## TlGa2Al3As6 in P3m1
DFT (r2SCAN) results
density: 5.044 g/cm³
mean distance to the nearest neighbour: 2.477 Å
lattice constant a: 4.061 Å
lattice constant c: 20.16 Å
mean distance from the Tl site to its 4 nearest neighbours: 2.626 Å

## Te in P3_221
HSE06+D3 results
density: 5.515 g/cm³
mean distance to the nearest neighbour: 2.735 Å
lattice constant a: 8.544 Å
lattice constant c: 5.470 Å
mean distance from the Te site to its 2 nearest neighbours: 2.735 Å
expt.: Te (rhombic): density = 6.24 g/cm³ (293 K)

## Ir in R-3m
DFT (r2SCAN) results
density: 22.41 g/cm³
mean distance to the nearest neighbour: 2.707 Å
lattice constant a: 2.721 Å
lattice constant c: 19.99 Å
mean distance from the Ir site to its 12 nearest neighbours: 2.721 Å
expt.: Ir (fcc, Fm-3m): density = 22.6 g/cm³ (298 K)

## CuAgV2O6 in R3
DFT (r2SCAN) results
density: 5.667 g/cm³
mean distance to the nearest neighbour: 1.837 Å
lattice constant a: 5.010 Å
lattice constant c: 14.94 Å
mean distance from Cu to its 6 nearest neighbours: 2.204 Å
mean distance from Ag to its 6 nearest neighbours: 2.352 Å